First-principles data

transition-state theory on r2SCAN+rVV10 with PBEsol's prefactor gives a single Ru adatom on Ti(0001) under 3% of biaxial tension (remark: not checked against measurements) a single-path hopping rate in the most favorable direction at 25 °C of 1.3e+09 s⁻¹, a single-path hopping rate in the most favorable direction at 100 °C of 5.9e+09 s⁻¹, a single-path hopping rate in the most favorable direction at 250 °C of 3.3e+10 s⁻¹ and a single-path hopping rate in the most favorable direction at 400 °C of 8.7e+10 s⁻¹.

binary-encounter-Bethe (BEB) theory on Hartree-Fock orbitals with an ωB97M-V threshold gives gaseous Al(tBu) (name: (tert-butyl)aluminium) (remark: not checked against measurements) a total EI cross section (50 eV) of 14.5 Å², a total EI cross section (70 eV) of 14.8 Å², a total EI cross section (100 eV) of 14.0 Å², a total EI cross section (200 eV) of 10.7 Å², a total EI cross section (500 eV) of 6.07 Å² and a total EI cross section (1000 eV) of 3.63 Å².